Crystal, Theory, Remark, Valence band lineup (film measured from the substrate) [eV], Conduction band lineup (film measured from the substrate) [eV]
MgF2(100)/CrN(100) interface, r2SCAN+rVV10 with HSE06 band edges, -, -7.20, 0.81
"CdSnAs2(101)/ZnSnAs2(101) interface, lattice match 2", r2SCAN+rVV10 with HSE06 band edges, not checked against measurements, 0.01, -0.44
P-31m CdAs2O6(10-11) on F-43m GaAs(110), r2SCAN+rVV10 with HSE06 band edges, -, -2.73, 0.18
SnF3(111)/Mg2Si(111) interface, r2SCAN+rVV10 with HSE06 band edges, -, -3.43, 0.00
IrAs3(110)/AlInAs2(100) [zincblende (110)] interface, r2SCAN+rVV10 with HSE06 band edges, -, 1.07, 0.40
I-42d AgGaS2(110) on I-42d ZnGeP2(110), r2SCAN+rVV10, this method missed its lab check, -0.57, -0.39
P-4m2 HgCdTe2(001) [zincblende (100)] on Fm-3m BaSe(100), r2SCAN+rVV10 with HSE06 band edges, -, 0.68, -1.55
Ga7Te10(01-12)/LaYO3(100) interface, r2SCAN+rVV10 with HSE06 band edges, -, 2.31, -2.56
"MgGeP2(100)/AlP(100) interface, lattice match 2", r2SCAN+rVV10 with HSE06 band edges, not checked against measurements, 0.22, 0.05
Dy2O3(110)/cubic ZrO2(110) interface, r2SCAN+rVV10 with HSE06 band edges, 4f levels left out, -0.46, 0.04
Immm K2PtS2(001) on P21/m Bi2In4S9(100), r2SCAN+rVV10 with HSE06 band edges, -, 1.96, 2.06
AgTcO4(001)/4H SiC(11-20) interface, r2SCAN+rVV10 with HSE06 band edges, -, -1.55, -2.17